First-principles data

crystal & symmetry & system & theory & remark & result \\
\hline
tetragonal GaIn2LiAs2Se2 & P-4m2, no. 115 & bands: hse06, direction: fastest, kelvin: 300, field: 100, length: 50 & ensemble Monte Carlo (on r2SCAN's valleys corrected by HSE06) & - & maximum drift velocity of electrons 1.93 10⁷ cm/s; field at which electrons reach 90% of their maximum velocity 13 kV/cm; field at the electrons' peak velocity 17 kV/cm; fall of the electrons' velocity between the field of its maximum and twice that field 34 %; drift velocity of electrons at 100 kV/cm 0.73 10⁷ cm/s; mean energy of electrons at 100 kV/cm 0.941 eV \\
MgIn3SnP5 & Cm & bands: hse06, direction: fastest, kelvin: 300, field: 100, length: 50, deformation: 0.5 & ensemble Monte Carlo (on r2SCAN's valleys corrected by HSE06, with an input set by hand) & with an input chosen by hand & maximum drift velocity of electrons 2.18 10⁷ cm/s; field at which electrons reach 90% of their maximum velocity 12 kV/cm; mean velocity of electrons over their first 50 nm at 100 kV/cm 3.70 10⁷ cm/s; electron mobility along the field by Monte Carlo 3400 cm²/(V s) \\
orthorhombic Be5MgAs2Se3 & Imm2, no. 44 & bands: hse06, direction: fastest, kelvin: 300, field: 100, length: 50 & ensemble Monte Carlo (on r2SCAN's valleys corrected by HSE06) & - & maximum drift velocity of electrons 1.77 10⁷ cm/s; field at which electrons reach 90% of their maximum velocity 96 kV/cm; fall of the electrons' velocity between the field of its maximum and twice that field 20 %; drift velocity of electrons at 100 kV/cm 1.62 10⁷ cm/s; mean energy of electrons at 100 kV/cm 0.099 eV; mean velocity of electrons over their first 50 nm at 100 kV/cm 1.55 10⁷ cm/s \\
β-Ga2Se3 & Cc, no. 9 & bands: hse06, direction: fastest, kelvin: 300, field: 100, length: 50 & ensemble Monte Carlo (on r2SCAN's valleys corrected by HSE06) & - & maximum drift velocity of electrons 1.21 10⁷ cm/s; drift velocity of electrons at 100 kV/cm 0.92 10⁷ cm/s \\
trigonal MgLi2Se2 & P-3m1, no. 164 & bands: hse06, direction: fastest, kelvin: 300, field: 100, length: 50 & ensemble Monte Carlo (on r2SCAN's valleys corrected by HSE06) & with couplings borrowed from higher states & maximum drift velocity of electrons 1.34 10⁷ cm/s; field at which electrons reach 90% of their maximum velocity 160 kV/cm; field at the electrons' peak velocity 230 kV/cm; fall of the electrons' velocity between the field of its maximum and twice that field 24 %; drift velocity of electrons at 100 kV/cm 0.86 10⁷ cm/s; mean energy of electrons at 100 kV/cm 0.058 eV \\
rhombohedral PbCdB2O6 & R-3, no. 148 & bands: hse06, direction: fastest, kelvin: 300, field: 100, length: 50 & ensemble Monte Carlo (on r2SCAN's valleys corrected by HSE06) & - & maximum drift velocity of electrons 1.55 10⁷ cm/s; field at which electrons reach 90% of their maximum velocity 530 kV/cm; drift velocity of electrons at 100 kV/cm 0.50 10⁷ cm/s; mean energy of electrons at 100 kV/cm 0.049 eV; mean velocity of electrons over their first 50 nm at 100 kV/cm 0.49 10⁷ cm/s; electron mobility along the field by Monte Carlo 59 cm²/(V s) \\
monoclinic ordered CdGa0.5Al0.5SbTe & Pm, no. 6 & bands: hse06, direction: fastest, kelvin: 300, field: 100, length: 50 & ensemble Monte Carlo (on r2SCAN's valleys corrected by HSE06) & - & maximum drift velocity of electrons 1.28 10⁷ cm/s; field at which electrons reach 90% of their maximum velocity 6.3 kV/cm; fall of the electrons' velocity between the field of its maximum and twice that field 16 %; drift velocity of electrons at 100 kV/cm 0.54 10⁷ cm/s; mean energy of electrons at 100 kV/cm 0.826 eV; mean velocity of electrons over their first 50 nm at 100 kV/cm 3.90 10⁷ cm/s \\
orthorhombic Zn2HgSe3 & Cmc2_1, no. 36 & bands: hse06, direction: fastest, kelvin: 300, field: 100, length: 50 & ensemble Monte Carlo (on r2SCAN's valleys corrected by HSE06) & - & maximum drift velocity of electrons 1.75 10⁷ cm/s; field at which electrons reach 90% of their maximum velocity 16 kV/cm; field at the electrons' peak velocity 21 kV/cm; fall of the electrons' velocity between the field of its maximum and twice that field 32 %; drift velocity of electrons at 100 kV/cm 0.72 10⁷ cm/s; mean energy of electrons at 100 kV/cm 1.113 eV \\
rhombohedral ordered MgIn2Se1.5S2.5 & R3m, no. 160 & bands: r2scan, direction: fastest, kelvin: 300, field: 100, length: 50 & Monte Carlo on r2SCAN's valleys & - & maximum drift velocity of electrons 1.13 10⁷ cm/s; field at which electrons reach 90% of their maximum velocity 140 kV/cm; drift velocity of electrons at 100 kV/cm 0.81 10⁷ cm/s; mean energy of electrons at 100 kV/cm 0.072 eV; mean velocity of electrons over their first 50 nm at 100 kV/cm 0.77 10⁷ cm/s; electron mobility along the field by Monte Carlo 110 cm²/(V s) \\
tetragonal CuLaOS & P4/nmm, no. 129 & bands: hse06, direction: fastest, kelvin: 300, field: 100, length: 50, mass: 0.2 & ensemble Monte Carlo (on r2SCAN's valleys corrected by HSE06, with an input set by hand) & with an input chosen by hand & maximum drift velocity of electrons 1.40 10⁷ cm/s; field at which electrons reach 90% of their maximum velocity 89 kV/cm; field at the electrons' peak velocity 120 kV/cm; fall of the electrons' velocity between the field of its maximum and twice that field 40 %; drift velocity of electrons at 100 kV/cm 1.34 10⁷ cm/s; mean energy of electrons at 100 kV/cm 0.096 eV \\
orthorhombic GeS2 & Cmc2_1, no. 36 & bands: hse06, direction: fastest, kelvin: 300, field: 100, length: 50 & ensemble Monte Carlo (on r2SCAN's valleys corrected by HSE06) & with couplings borrowed from higher states & maximum drift velocity of electrons 1.39 10⁷ cm/s; field at which electrons reach 90% of their maximum velocity 85 kV/cm; fall of the electrons' velocity between the field of its maximum and twice that field 11 %; drift velocity of electrons at 100 kV/cm 1.33 10⁷ cm/s; mean energy of electrons at 100 kV/cm 0.118 eV; mean velocity of electrons over their first 50 nm at 100 kV/cm 1.34 10⁷ cm/s \\
orthorhombic MgCu2SiSe4 & Pmn2_1, no. 31 & - & ensemble Monte Carlo (on r2SCAN's valleys corrected by HSE06) & - & maximum drift velocity of electrons 1.38 10⁷ cm/s; mean velocity of electrons over their first 50 nm at 100 kV/cm 2.19 10⁷ cm/s; drift velocity of electrons at 100 kV/cm 0.83 10⁷ cm/s \\
rhombohedral GaP & R3m, no. 160 & bands: hse06, direction: fastest, kelvin: 300, field: 100, length: 50 & ensemble Monte Carlo (on r2SCAN's valleys corrected by HSE06) & still rising where the simulation ends & maximum drift velocity of electrons 0.82 10⁷ cm/s \\
orthorhombic Li2GeS3 & Imm2, no. 44 & - & ensemble Monte Carlo (on r2SCAN's valleys corrected by HSE06) & with couplings borrowed from higher states, still rising where the simulation ends & maximum drift velocity of electrons 1.48 10⁷ cm/s \\
rhombohedral MgCa2Te3 & R-3m, no. 166 & - & ensemble Monte Carlo (on r2SCAN's valleys corrected by HSE06) & still rising where the simulation ends & maximum drift velocity of electrons 1.06 10⁷ cm/s \\
orthorhombic InCd2AsS2 & Cmc2_1, no. 36 & bands: hse06, direction: fastest, kelvin: 300, field: 100, length: 50 & ensemble Monte Carlo (on r2SCAN's valleys corrected by HSE06) & - & maximum drift velocity of electrons 2.27 10⁷ cm/s; field at which electrons reach 90% of their maximum velocity 21 kV/cm; field at the electrons' peak velocity 27 kV/cm; fall of the electrons' velocity between the field of its maximum and twice that field 32 %; drift velocity of electrons at 100 kV/cm 1.04 10⁷ cm/s; mean energy of electrons at 100 kV/cm 1.230 eV \\
rhombohedral CdI & R-3m, no. 166 & bands: hse06, direction: fastest, kelvin: 300, field: 100, length: 50 & ensemble Monte Carlo (on r2SCAN's valleys corrected by HSE06) & - & maximum drift velocity of electrons 0.57 10⁷ cm/s; field at which electrons reach 90% of their maximum velocity 26 kV/cm; field at the electrons' peak velocity 36 kV/cm; fall of the electrons' velocity between the field of its maximum and twice that field 24 %; drift velocity of electrons at 100 kV/cm 0.36 10⁷ cm/s; mean energy of electrons at 100 kV/cm 0.412 eV \\
Ga2Se5 & C2 & bands: hse06, direction: fastest, kelvin: 300, field: 100, length: 50 & ensemble Monte Carlo (on r2SCAN's valleys corrected by HSE06) & - & maximum drift velocity of electrons 0.70 10⁷ cm/s; field at which electrons reach 90% of their maximum velocity 78 kV/cm; field at the electrons' peak velocity 110 kV/cm; fall of the electrons' velocity between the field of its maximum and twice that field 25 %; drift velocity of electrons at 100 kV/cm 0.70 10⁷ cm/s; mean energy of electrons at 100 kV/cm 0.138 eV \\
monoclinic SnHfO4 & P2/c, no. 13 & bands: hse06, direction: fastest, kelvin: 300, field: 50, length: 50 & ensemble Monte Carlo (on r2SCAN's valleys corrected by HSE06) & - & maximum drift velocity of electrons 1.71 10⁷ cm/s; field at which electrons reach 90% of their maximum velocity 440 kV/cm; fall of the electrons' velocity between the field of its maximum and twice that field 15 %; drift velocity of electrons at 50 kV/cm 0.58 10⁷ cm/s; mean energy of electrons at 50 kV/cm 0.047 eV; mean velocity of electrons over their first 50 nm at 50 kV/cm 0.54 10⁷ cm/s \\
tetragonal ordered Cd0.5Zn0.5S & I-42d, no. 122 & bands: hse06, direction: fastest, kelvin: 300, field: 100, length: 50 & ensemble Monte Carlo (on r2SCAN's valleys corrected by HSE06) & - & maximum drift velocity of electrons 1.98 10⁷ cm/s; field at which electrons reach 90% of their maximum velocity 52 kV/cm; field at the electrons' peak velocity 66 kV/cm; fall of the electrons' velocity between the field of its maximum and twice that field 35 %; drift velocity of electrons at 100 kV/cm 1.60 10⁷ cm/s; mean energy of electrons at 100 kV/cm 1.015 eV \\
monoclinic AlInMgS4 & P2/m, no. 10 & bands: hse06, direction: fastest, kelvin: 300, field: 100, length: 50 & ensemble Monte Carlo (on r2SCAN's valleys corrected by HSE06) & - & maximum drift velocity of electrons 1.65 10⁷ cm/s; field at which electrons reach 90% of their maximum velocity 100 kV/cm; fall of the electrons' velocity between the field of its maximum and twice that field 15 %; drift velocity of electrons at 100 kV/cm 1.47 10⁷ cm/s; mean energy of electrons at 100 kV/cm 0.120 eV; mean velocity of electrons over their first 50 nm at 100 kV/cm 1.39 10⁷ cm/s \\
monoclinic ordered MgIn2GeAs0.5P3.5 & Cm, no. 8 & bands: hse06, direction: fastest, kelvin: 300, field: 100, length: 50 & ensemble Monte Carlo (on r2SCAN's valleys corrected by HSE06) & - & maximum drift velocity of electrons 1.68 10⁷ cm/s; field at which electrons reach 90% of their maximum velocity 10 kV/cm; field at the electrons' peak velocity 15 kV/cm; fall of the electrons' velocity between the field of its maximum and twice that field 27 %; drift velocity of electrons at 100 kV/cm 0.77 10⁷ cm/s; mean energy of electrons at 100 kV/cm 0.389 eV \\
PbMg2O4 & Imma & bands: hse06, direction: fastest, kelvin: 300, field: 100, length: 50 & ensemble Monte Carlo (on r2SCAN's valleys corrected by HSE06) & - & maximum drift velocity of electrons 2.30 10⁷ cm/s; field at which electrons reach 90% of their maximum velocity 310 kV/cm; drift velocity of electrons at 100 kV/cm 1.30 10⁷ cm/s; mean energy of electrons at 100 kV/cm 0.059 eV; mean velocity of electrons over their first 50 nm at 100 kV/cm 1.23 10⁷ cm/s; electron mobility along the field by Monte Carlo 300 cm²/(V s) \\
orthorhombic TiGe3O8 & Immm, no. 71 & bands: hse06, direction: fastest, kelvin: 300, field: 300, length: 50 & ensemble Monte Carlo (on r2SCAN's valleys corrected by HSE06) & with couplings borrowed from higher states & maximum drift velocity of electrons 1.14 10⁷ cm/s; field at which electrons reach 90% of their maximum velocity 940 kV/cm; drift velocity of electrons at 300 kV/cm 0.74 10⁷ cm/s; mean energy of electrons at 300 kV/cm 0.061 eV; mean velocity of electrons over their first 50 nm at 300 kV/cm 0.73 10⁷ cm/s; electron mobility along the field by Monte Carlo 52 cm²/(V s) \\
tetragonal Ga4LiAs3Te2 & I-4m2, no. 119 & bands: hse06, direction: fastest, kelvin: 300, field: 100, length: 50, height: 0.18 & ensemble Monte Carlo (on r2SCAN's valleys corrected by HSE06, with an input set by hand) & with an input chosen by hand & maximum drift velocity of electrons 1.28 10⁷ cm/s; field at which electrons reach 90% of their maximum velocity 5.9 kV/cm; fall of the electrons' velocity between the field of its maximum and twice that field 10 %; drift velocity of electrons at 100 kV/cm 0.76 10⁷ cm/s; mean energy of electrons at 100 kV/cm 0.625 eV; mean velocity of electrons over their first 50 nm at 100 kV/cm 3.41 10⁷ cm/s \\
orthorhombic AlGaLiAsTe2 & Cmc2_1, no. 36 & bands: hse06, direction: fastest, kelvin: 300, field: 100, length: 50 & ensemble Monte Carlo (on r2SCAN's valleys corrected by HSE06) & - & maximum drift velocity of electrons 1.16 10⁷ cm/s; field at which electrons reach 90% of their maximum velocity 14 kV/cm; fall of the electrons' velocity between the field of its maximum and twice that field 15 %; drift velocity of electrons at 100 kV/cm 0.94 10⁷ cm/s; mean energy of electrons at 100 kV/cm 0.287 eV; mean velocity of electrons over their first 50 nm at 100 kV/cm 1.47 10⁷ cm/s \\
triclinic Cd2Si3Se7S & P1, no. 1 & bands: hse06, direction: fastest, kelvin: 300, field: 100, length: 50, deformation: 0.5 & ensemble Monte Carlo (on r2SCAN's valleys corrected by HSE06, with an input set by hand) & with an input chosen by hand & maximum drift velocity of electrons 1.24 10⁷ cm/s; field at which electrons reach 90% of their maximum velocity 73 kV/cm; drift velocity of electrons at 100 kV/cm 1.24 10⁷ cm/s; mean energy of electrons at 100 kV/cm 0.222 eV; mean velocity of electrons over their first 50 nm at 100 kV/cm 1.28 10⁷ cm/s; electron mobility along the field by Monte Carlo 210 cm²/(V s) \\
tetragonal AlCuS2 & P4_12_12, no. 92 & bands: hse06, direction: fastest, kelvin: 300, field: 100, length: 50 & ensemble Monte Carlo (on r2SCAN's valleys corrected by HSE06) & - & maximum drift velocity of electrons 1.38 10⁷ cm/s; drift velocity of electrons at 100 kV/cm 1.11 10⁷ cm/s; mean velocity of electrons over their first 50 nm at 100 kV/cm 1.67 10⁷ cm/s \\
InAlP2 & Pmn21 & bands: hse06, direction: fastest, kelvin: 300, field: 100, length: 50 & ensemble Monte Carlo (on r2SCAN's valleys corrected by HSE06) & - & maximum drift velocity of electrons 1.29 10⁷ cm/s; field at which electrons reach 90% of their maximum velocity 37 kV/cm; fall of the electrons' velocity between the field of its maximum and twice that field 11 %; drift velocity of electrons at 100 kV/cm 1.21 10⁷ cm/s; mean energy of electrons at 100 kV/cm 0.233 eV; mean velocity of electrons over their first 50 nm at 100 kV/cm 1.56 10⁷ cm/s \\
tetragonal Mg2SiSe4 & I-4, no. 82 & bands: hse06, direction: fastest, kelvin: 300, field: 100, length: 50 & ensemble Monte Carlo (on r2SCAN's valleys corrected by HSE06) & - & maximum drift velocity of electrons 1.17 10⁷ cm/s; field at which electrons reach 90% of their maximum velocity 49 kV/cm; field at the electrons' peak velocity 77 kV/cm; fall of the electrons' velocity between the field of its maximum and twice that field 22 %; drift velocity of electrons at 100 kV/cm 1.12 10⁷ cm/s; mean energy of electrons at 100 kV/cm 0.168 eV \\
triclinic AlZnCdHgCuTe5 & P1, no. 1 & bands: hse06, direction: fastest, kelvin: 300, field: 100, length: 50 & ensemble Monte Carlo (on r2SCAN's valleys corrected by HSE06) & - & maximum drift velocity of electrons 1.28 10⁷ cm/s; field at which electrons reach 90% of their maximum velocity 8.3 kV/cm; field at the electrons' peak velocity 11 kV/cm; fall of the electrons' velocity between the field of its maximum and twice that field 31 %; drift velocity of electrons at 100 kV/cm 0.47 10⁷ cm/s; mean energy of electrons at 100 kV/cm 0.641 eV \\
BeInAlS4 & I-4 & bands: hse06, direction: fastest, kelvin: 300, field: 100, length: 50, height: 0.67 & ensemble Monte Carlo (on r2SCAN's valleys corrected by HSE06, with an input set by hand) & with an input chosen by hand & maximum drift velocity of electrons 1.52 10⁷ cm/s; field at which electrons reach 90% of their maximum velocity 120 kV/cm; field at the electrons' peak velocity 180 kV/cm; fall of the electrons' velocity between the field of its maximum and twice that field 24 %; drift velocity of electrons at 100 kV/cm 1.27 10⁷ cm/s; mean energy of electrons at 100 kV/cm 0.089 eV \\